Computed values

tetragonal CsLiTe (1 0 0) (space group No. 129) / r²SCAN+rVV10 / semilocal ionization energy 3.95 eV / electron affinity Eea calculated with a semilocal XC functional 1.40 eV
orthorhombic Ba2BeSiO2N2 (1 0 0) (space group No. 36) / r²SCAN+rVV10 / semilocal ionization energy 3.74 eV / electron affinity Eea calculated with a semilocal XC functional 0.67 eV
rhombohedral Li6PbZnF12 (01-12) (space group No. 148) / r²SCAN+rVV10 / semilocal ionization energy 7.88 eV / electron affinity Eea calculated with a semilocal XC functional 5.15 eV
trigonal Li5Nb4SbF30 (0001) (space group No. 143) / r²SCAN+rVV10 / semilocal ionization energy 10.94 eV / electron affinity Eea calculated with a semilocal XC functional 4.80 eV
monoclinic LiTlBa2Mg4W2O8(PO4)4 (0 0 1) (space group No. 5) / DFT-r2SCAN / semilocal ionization energy 9.71 eV / electron affinity Eea calculated with a semilocal XC functional 6.86 eV
monoclinic Pa2O3(OH)4·5H2O (0 0 1) (space group No. 5) / r²SCAN+rVV10 (remark: from the mean of two faces 0.6 eV apart) / semilocal ionization energy 6.79 eV / electron affinity Eea calculated with a semilocal XC functional 3.13 eV
triclinic La4Hf3O12 (0 2 -1) (space group No. 2) / DFT-r2SCAN / semilocal ionization energy 5.94 eV / electron affinity Eea calculated with a semilocal XC functional 1.37 eV
3C-silicon carbide (1 1 0) (space group No. 216), atoms: as cut / r²SCAN+rVV10 / semilocal ionization energy 6.10 eV / electron affinity Eea calculated with a semilocal XC functional 4.42 eV; vs measured: SiC (3C, F-43m): electron affinity = 3.8 eV; SiC (cubic, F-43m): ionisation energy = 7 eV (photoemission threshold)